First-principles data

Task: estimate the r2SCAN result for triclinic HgGaAlS3Se in P1, triclinic (-3% biaxial strain in the (010) plane).
Answer: low-frequency dielectric constant 11

Q: What does r2SCAN give for monoclinic RhCuTe4 in P2/m, monoclinic (at 2 GPa)?
A: The DOS within ~0.2 eV of E_F is 0.350 states/eV per atom.

Q: What does r2SCAN give for HfZr4 in Immm (+2% biaxial strain in the (010) plane, other dimensions held)?
A: The average nearest-neighbor distance is 2.997 angstrom, the minimum distance from Zr to its nearest neighbors is 2.928 angstrom and the longest Zr–X distance (X = first-shell neighbor) is 3.398 angstrom.

Q: What does WC give for rhombohedral Ti3Se in R-3c, rhombohedral?
A: The DOS within ~0.2 eV of E_F is 1.313 states/eV per atom.

Task: estimate the PET-MAD-S 1.6 (machine-learned potential) result for Ba4As9P3 in P1.
Answer: ΔH_f -0.8 eV per atom

Task: estimate the AM05 result for orthorhombic ZrSi2C3 in Imm2, orthorhombic (-1.5% uniaxial strain along [010]).
Answer: atomic volume 12 Å³/atom

Task: estimate the vdW-DF result for monoclinic AgAuSe2 in C2/m, monoclinic (on the lattice of AgAuS2) (remark: doubtful: it relaxed to a cell whose proportions differ from the given one's by over 8%).
Answer: DOS within ~0.2 eV of E_F 0.148 states/eV per atom

Q: What does MACE-MPA-0 (machine-learned potential) give for monoclinic ordered Mg0.6Zn0.4O in C2/m, monoclinic (+1.5% biaxial strain in the (010) plane)?
A: The atomic volume is 10 Å³/atom.

Q: What does PBEsol give for Ti3Pt4 in I4/mmm (-0.8% uniaxial strain along [100])?
A: The theoretical band gap is 0.0 eV.

Task: estimate the LDA result for monoclinic LiLaCoCu in C2, monoclinic.
Answer: DOS within ~0.4 eV of E_F 0.593 states/eV per atom

Task: estimate the HSE06 result for Sc2PbTiO6 in R3 (+1.2% biaxial strain in the (0001) plane).
Answer: theoretical band gap 3.7 eV

Task: estimate the r2SCAN result for Nb3Rh in Pm-3n.
Answer: bulk modulus K 215 GPa

Q: What does LAK give for YNbSi in P4/nmm (remark: doubtful: it includes the strain energy of another functional's geometry)?
A: The ΔH_f is -0.7 eV per atom.

Q: What does PBEsol give for La2Cu2Sn in Cmmm?
A: The bulk modulus K is 66 GPa.

Task: estimate the GLLB-SC result for hexagonal Ca4N2ClI in P-6m2, hexagonal (at 8 GPa).
Answer: theoretical band gap 4.1 eV

Task: estimate the r2SCAN result for monoclinic AgAlSiTe2Se2 in C2, monoclinic (remark: doubtful).
Answer: effective mass of electrons 0.63 m_e

Q: What does MACE-MPA-0 (machine-learned potential) give for orthorhombic CaLaRhCu in Amm2, orthorhombic?
A: The ΔH_f is -0.4 eV per atom.

Q: What does PET-MAD-S 1.6 (machine-learned potential) give for monoclinic Na2In3BrCl4 in C2/m, monoclinic?
A: The ΔH_f is -1.3 eV per atom.

Task: estimate the MACE-MPA-0 (machine-learned potential) result for RuPdGa2 in Fm-3m.
Answer: longitudinal wave speed c_L in a polycrystal 4.903 km/s, transverse sound velocity v_t of the polycrystalline aggregate 2.225 km/s and Debye temperature from elastic constants 309.0 K

Task: estimate the PBEsol result for rhombohedral Pb3SnO6 in R-3, rhombohedral (+2% uniaxial strain along [11-20], other dimensions held) (remark: doubtful).
Answer: mean electronic dielectric constant ε_∞ 7.881 and zero-frequency electronic refractive index (directional average) 2.807

Task: estimate the WC result for tetragonal CsRbH2Cl4 in I422, tetragonal.
Answer: effective mass of electrons 0.40 m_e

Task: estimate the TM result for cubic SiPt in Pm-3m, cubic.
Answer: DOS within ~0.4 eV of E_F 0.347 states/eV per atom

Task: estimate the DD-PBE0 result for SrInGaSnO6 in R3 (on the lattice of SrAlInSnO6).
Answer: theoretical band gap 4.2 eV

Q: What does HSE06 give for orthorhombic TiAuZnAl in Pmmm, orthorhombic?
A: The atomic volume is 16 Å³/atom.

Q: What does PBEsol give for WC-type ZrSe in P-6m2 (remark: without LO-TO splitting)?
A: The highest phonon wavenumber at q = 0 (without LO–TO splitting) is 240 cm-1.

Task: estimate the OFR2 result for TlGeSbCl6 in P312.
Answer: m_h* (harmonic average over directions) 0.688 m_e

Task: estimate the MACE-MPA-0 (machine-learned potential) result for tetragonal CsKIn2Pb2 in P4mm, tetragonal (+1.12% shear strain between [100] and [001]).
Answer: softest optical mode frequency at q = 0 (negative if unstable) 36.66 cm-1

Q: What does mBJ give for monoclinic Ga2Si2O7 in C2/m, monoclinic (on the lattice of In2Si2O7)?
A: The theoretical band gap is 4.2 eV.

Task: estimate the r2SCAN result for trigonal InGaAl4N6 in P3m1, trigonal.
Answer: lattice parameter along the a axis 3.182 angstrom, lattice constant c 15.57 angstrom, calculated density 4.579 g/cc and average nearest-neighbor distance 1.911 angstrom

Task: estimate the r2SCAN result for tetragonal Cu3AsTe4 in I-42m, tetragonal.
Answer: atomic volume 27 Å³/atom

Task: estimate the MACE-MPA-0 (machine-learned potential) result for tetragonal AgCuIn2S4 in I-4, tetragonal.
Answer: atomic volume 24 Å³/atom

Task: estimate the r2SCAN+rVV10 result for tetragonal CdSnS2 in P4/mmm, tetragonal.
Answer: DOS within ~0.4 eV of E_F 0.147 states/eV per atom and ω_max(Γ) of the simulation cell 247.9 cm-1